Simulation summary

| crystal | system | functional | remark | areal density of contacts from the film's Sc to the electrode's Pt [per nm²] | shortest length of contacts from the film's Sc to the electrode's Pt [Å] | mean length of contacts from the film's Sc to the electrode's Pt [Å] |
|---|---|---|---|---|---|---|
| (0001)-oriented wurtzite Al0.67Sc0.33N between shorted (111)-oriented platinum electrodes | 8 cation planes thick, ordered alloy with zigzag chains of the rarer cation, fcc Pt strained to fit the film, abrupt single-domain model, with 1/3 N added for each outermost cation at its top interface, polarized toward the top interface, at the interface that the polarization points toward | r2SCAN+rVV10 | not checked against measurements | 10.9 | 2.99 | 3.02 |